Simulation summary

Q: What does mBJ give for Ti$_4$Co$_3$IrAs$_4$ (P$\bar{4}$3m, no. 215)?
A: The energy at which optical absorption first reaches 10 per micrometre is 1.963 eV, the optical reflectivity at a wavelength of 589 nm is 55.73 %, the n(589 nm) is 6.676, the optical extinction coefficient at a wavelength of 589 nm is 1.183, the n(193 nm) is 1.714 and the optical extinction coefficient at a wavelength of 193 nm is 2.328.

Q: What does r²SCAN give for YAlCO (P6$_3$mc, no. 186)?
A: The energy at which optical absorption first reaches 10 per micrometre is 2.798 eV, the optical reflectivity at a wavelength of 589 nm is 24.05 %, the n(589 nm) is 2.925, the optical extinction coefficient at a wavelength of 589 nm is 0.000, the n(193 nm) is 2.194 and the optical extinction coefficient at a wavelength of 193 nm is 1.049.